| crystal | symmetry | theory | G_VRH [GPa] | VRH Young's modulus [GPa] | highest spin magnetic moment among all atomic sites [Bohr magnetons] | νH | longitudinal wave velocity of the polycrystalline aggregate [km s⁻¹] | isotropic aggregate VS [km s⁻¹] |
|---|---|---|---|---|---|---|---|---|
| Li4MnVP3O12 | P1 | PBEsol | 39.47 | 102.7 | 4.238 | 0.301 | 6.822 | 3.639 |